Os in P63/mmc, H trapped at a vacancy by RPBE on rescaled r2SCAN geometries (remark: not checked against measurements) -> log10 of the vacancies per host atom needed to trap half of the H (100 °C) -12.3, log10 of the vacancies per host atom needed to trap half of the H (400 °C) -7.0, log10 of the vacancies per host atom needed to trap half of the H (800 °C) -4.5